Computed values

V_O near the interface of orthorhombic Hf$_{0.5}$Zr$_{0.5}$O$_{2}$ with its (100) face on amorphous Al$_{2}$O$_{3}$, 0.8 Å into the orthorhombic Hf0.5Zr0.5O2 from interface 1, total charge +1, reaction: H in the O vacancy → the vacancy + H on a nearby anion | HSE06 + transition-state theory with a kT/h prefactor (remark: one path at one site in one model; a higher saddle may be missing; not checked against measurements) | log10 of the forward rate constant (s⁻¹) from the ZPE-corrected barrier at 125 °C: -34.8 | log10 of the forward rate constant (s⁻¹) from the ZPE-corrected barrier at 400 °C: -15.1
Ga dangling bond back-bonded to three As atoms near the Al$_{2}$O$_{3}$/In$_{0.5}$Ga$_{0.5}$As(110) interface, 0.8 Å into the In0.5Ga0.5As from interface 2, the lower (110) face of In0.5Ga0.5As against Al2O3, total charge 0, reaction: Ga-H → H in one of that atom's back bonds | r²SCAN + transition-state theory with a kT/h prefactor (remark: one path at one site in one model; the bonds that change differ from those named; not checked against measurements) | log10 of the forward rate constant (s⁻¹) from the ZPE-corrected barrier at 125 °C: -4.5 | log10 of the forward rate constant (s⁻¹) from the ZPE-corrected barrier at 400 °C: 2.8 | log10(k$_{rev}$/s⁻¹) with zero-point energy correction at 125 °C: 9.0 | log10(k$_{rev}$/s⁻¹) with zero-point energy correction at 400 °C: 10.8
SiO2 on Si0.75Ge0.25(001) strained to Si, Si dangling bond (backed by two Si and one Ge, a model of the Pb1 centre) near the interface, 1.0 Å into the Si0.75Ge0.25 from interface 1, total charge 0, reaction: Si-F + H2O → Si-OH + HF | HISS + transition-state theory with a kT/h prefactor (remark: one path at one site in one model; a higher saddle may be missing; not checked against measurements) | log10 of the forward rate constant (s⁻¹) from the ZPE-corrected barrier at 125 °C: -5.4 | log10 of the forward rate constant (s⁻¹) from the ZPE-corrected barrier at 400 °C: 2.3 | log10(k$_{rev}$/s⁻¹) with zero-point energy correction at 125 °C: -0.5 | log10(k$_{rev}$/s⁻¹) with zero-point energy correction at 400 °C: 5.2
regular gallium–oxygen bond near the interface of SiO$_{2}$ on the polar faces of GaN, 0.0 Å into the GaN from interface 1, the Ga face, (0001), of GaN against SiO2, total charge 0, reaction: among the atoms of Ga-O + HF, a step that breaks Ga-O, Ga-F and O-H and forms Ga-F, Ga-O and O-H | RPBE + transition-state theory with a kT/h prefactor (remark: one path at one site in one model; a more direct path may be much lower; may include a change elsewhere in the stack; not checked against measurements) | log10 of the forward rate constant (s⁻¹) from the ZPE-corrected barrier at 125 °C: 9.6 | log10 of the forward rate constant (s⁻¹) from the ZPE-corrected barrier at 400 °C: 11.2 | log10(k$_{rev}$/s⁻¹) with zero-point energy correction at 125 °C: 0.1 | log10(k$_{rev}$/s⁻¹) with zero-point energy correction at 400 °C: 5.6
host O atom near the a-SiO$_{2}$/β-Ga$_{2}$O$_{3}$($\bar{2}$01) interface, 5.7 Å into the amorphous SiO2 from interface 1, total charge +1, reaction: O-H → H on another O, sought towards the channel's middle | r²SCAN + transition-state theory with a kT/h prefactor (remark: one path at one site in one model; not checked against measurements) | log10 of the forward rate constant (s⁻¹) from the ZPE-corrected barrier at 125 °C: -0.4 | log10 of the forward rate constant (s⁻¹) from the ZPE-corrected barrier at 400 °C: 5.3 | log10(k$_{rev}$/s⁻¹) with zero-point energy correction at 125 °C: 2.2 | log10(k$_{rev}$/s⁻¹) with zero-point energy correction at 400 °C: 6.8
a regular Si-O bond near the interface of HfO2 on Si(001), 0.4 Å into the Si from interface 1, the upper (001) face of Si against HfO2, total charge 0, reaction: Si-O + H2 → Si-H + H-O | HSE06 + transition-state theory with a kT/h prefactor (remark: one path at one site in one model; not checked against measurements) | log10 of the forward rate constant (s⁻¹) from the ZPE-corrected barrier at 125 °C: -14.4 | log10 of the forward rate constant (s⁻¹) from the ZPE-corrected barrier at 400 °C: -3.0
Si dangling bond (backed by two Si and one O) near the interface of SiO2 on Si(001) under 1.5% biaxial compression, 0.7 Å into the Si from interface 2, total charge 0, reaction: Si• + H2 → Si-H + H | HSE06 + transition-state theory with a kT/h prefactor (remark: one path at one site in one model; the released atom ends up bonded, not free; this method missed its lab check) | log10 of the forward rate constant (s⁻¹) from the ZPE-corrected barrier at 125 °C: 9.1 | log10 of the forward rate constant (s⁻¹) from the ZPE-corrected barrier at 400 °C: 10.9 | log10(k$_{rev}$/s⁻¹) with zero-point energy correction at 125 °C: 9.5 | log10(k$_{rev}$/s⁻¹) with zero-point energy correction at 400 °C: 11.1
a Ge dangling bond (backed by three Ge) near the interface of GeO2 on Ge(001), 1.5 Å into the Ge from interface 2, total charge 0, reaction: Ge-H + HF → Ge-F + H2 | r²SCAN+rVV10 + transition-state theory with a kT/h prefactor (remark: one path at one site in one model; the reactants have a lower arrangement; not checked against measurements) | log10 of the forward rate constant (s⁻¹) from the ZPE-corrected barrier at 125 °C: -7.1 | log10 of the forward rate constant (s⁻¹) from the ZPE-corrected barrier at 400 °C: 1.3
O vacancy near the amorphous ZrO$_{2}$/amorphous Al$_{2}$O$_{3}$ interface, 5.2 Å into the amorphous Al2O3 from interface 1, total charge +2, reaction: H in the O vacancy + H on a nearby anion → the vacancy + H2 | HSE06 + transition-state theory with a kT/h prefactor (remark: one path at one site in one model; not checked against measurements) | log10 of the forward rate constant (s⁻¹) from the ZPE-corrected barrier at 125 °C: 1.1 | log10 of the forward rate constant (s⁻¹) from the ZPE-corrected barrier at 400 °C: 6.2
V_O near the interface of orthorhombic Hf$_{0.5}$Zr$_{0.5}$O$_{2}$ with its (100) face on amorphous SiO$_{2}$, 0.6 Å into the amorphous SiO2 from interface 1, total charge +2, reaction: H in the O vacancy + H on a nearby anion → the vacancy + H2 | r²SCAN + transition-state theory with a kT/h prefactor (remark: one path at one site in one model; more than one step, with one saddle converged; not checked against measurements) | log10 of the forward rate constant (s⁻¹) from the ZPE-corrected barrier at 125 °C: -12.8 | log10 of the forward rate constant (s⁻¹) from the ZPE-corrected barrier at 400 °C: -2.0
an O vacancy near the interface of SiO2 on Si0.5Ge0.5(001) strained to Si, 2.0 Å into the amorphous SiO2 from interface 1, total charge 0, reaction: Si-Si + H2 → Si-H + H-Si | HISS + transition-state theory with a kT/h prefactor (remark: one path at one site in one model; may include a change elsewhere in the stack; not checked against measurements) | log10 of the forward rate constant (s⁻¹) from the ZPE-corrected barrier at 125 °C: -11.1 | log10 of the forward rate constant (s⁻¹) from the ZPE-corrected barrier at 400 °C: -1.1 | log10(k$_{rev}$/s⁻¹) with zero-point energy correction at 125 °C: -20.8 | log10(k$_{rev}$/s⁻¹) with zero-point energy correction at 400 °C: -6.8
C dangling bond (three Si back bonds) near the interface of SiO$_{2}$ with the polar faces of 4H-SiC, 0.8 Å into the 4H-SiC from interface 2, the C face, (000-1), of 4H-SiC against SiO2, total charge 0, reaction: C-H + HF → C-F + H2 | HISS + transition-state theory with a kT/h prefactor (remark: one path at one site in one model; not checked against measurements) | log10 of the forward rate constant (s⁻¹) from the ZPE-corrected barrier at 125 °C: -53.0 | log10 of the forward rate constant (s⁻¹) from the ZPE-corrected barrier at 400 °C: -25.8 | log10(k$_{rev}$/s⁻¹) with zero-point energy correction at 125 °C: -26.9 | log10(k$_{rev}$/s⁻¹) with zero-point energy correction at 400 °C: -10.4
a regular In-O bond near the interface of Al2O3 on In-terminated InP(001), 0.5 Å into the amorphous Al2O3 from interface 1, the upper cation-terminated (001) face of InP against Al2O3, total charge 0, reaction: In-O + H2 → In-H + H-O | HSE06 + transition-state theory with a kT/h prefactor (remark: one path at one site in one model; the bonds that change differ from those named; may include a change elsewhere in the stack; not checked against measurements) | log10 of the forward rate constant (s⁻¹) from the ZPE-corrected barrier at 125 °C: 9.9 | log10 of the forward rate constant (s⁻¹) from the ZPE-corrected barrier at 400 °C: 11.4
Ga dangling bond back-bonded to three N atoms near the Al$_{2}$SiO$_{5}$/GaN(0001) interface, 0.9 Å into the GaN from interface 1, the Ga face, (0001), of GaN against Al2SiO5, total charge 0, reaction: Ga-H → bare Ga + H on a nearby anion | HISS + transition-state theory with a kT/h prefactor (remark: one path at one site in one model; not checked against measurements) | log10 of the forward rate constant (s⁻¹) from the ZPE-corrected barrier at 125 °C: -15.8 | log10 of the forward rate constant (s⁻¹) from the ZPE-corrected barrier at 400 °C: -3.9
C3≡Si• dangling bond near the Al$_{2}$O$_{3}$/4H-SiC(0001) interface, 0.9 Å into the 4H-SiC from interface 1, the Si face, (0001), of 4H-SiC against Al2O3, total charge 0, reaction: Si-H + H′2 → Si-H′ + HH′ | HSE06 + transition-state theory with a kT/h prefactor (remark: one path at one site in one model; this method missed its lab check) | log10 of the forward rate constant (s⁻¹) from the ZPE-corrected barrier at 125 °C: -9.5 | log10 of the forward rate constant (s⁻¹) from the ZPE-corrected barrier at 400 °C: -0.1 | log10(k$_{rev}$/s⁻¹) with zero-point energy correction at 125 °C: -9.4 | log10(k$_{rev}$/s⁻¹) with zero-point energy correction at 400 °C: -0.1
regular Sn-O bond near the interface of amorphous SiO2 on rutile SnO2(101), 0.8 Å into the rutile SnO2 from interface 1, total charge 0, reaction: Sn-O + H2 → Sn-H + H-O | r²SCAN+rVV10 + transition-state theory with a kT/h prefactor (remark: one path at one site in one model; the bonds that change differ from those named; not checked against measurements) | log10 of the forward rate constant (s⁻¹) from the ZPE-corrected barrier at 125 °C: 5.3 | log10 of the forward rate constant (s⁻¹) from the ZPE-corrected barrier at 400 °C: 8.7 | log10(k$_{rev}$/s⁻¹) with zero-point energy correction at 125 °C: -5.1 | log10(k$_{rev}$/s⁻¹) with zero-point energy correction at 400 °C: 2.5
O vacancy near the amorphous Al$_{2}$O$_{3}$/amorphous SiO$_{2}$ interface, 0.9 Å into the amorphous SiO2 from interface 1, total charge +1, reaction: Si-H-Si → Si-Si + H on a nearby anion | HSE06 + transition-state theory with a kT/h prefactor (remark: one path at one site in one model; not checked against measurements) | log10 of the forward rate constant (s⁻¹) from the ZPE-corrected barrier at 125 °C: -1.5 | log10 of the forward rate constant (s⁻¹) from the ZPE-corrected barrier at 400 °C: 4.6 | log10(k$_{rev}$/s⁻¹) with zero-point energy correction at 125 °C: -0.3 | log10(k$_{rev}$/s⁻¹) with zero-point energy correction at 400 °C: 5.3
O dangling bond (one Si back-bond) near the a-SiO$_{2}$/1L-MoS$_{2}$ interface, 1.1 Å into the amorphous SiO2 from interface 2, total charge 0, reaction: O-H + H′2 → O-H′ + HH′ | HSE06+D3(BJ) + transition-state theory with a kT/h prefactor (remark: one path at one site in one model; this method missed its lab check) | log10 of the forward rate constant (s⁻¹) from the ZPE-corrected barrier at 125 °C: -25.2 | log10 of the forward rate constant (s⁻¹) from the ZPE-corrected barrier at 400 °C: -9.4 | log10(k$_{rev}$/s⁻¹) with zero-point energy correction at 125 °C: -25.1 | log10(k$_{rev}$/s⁻¹) with zero-point energy correction at 400 °C: -9.3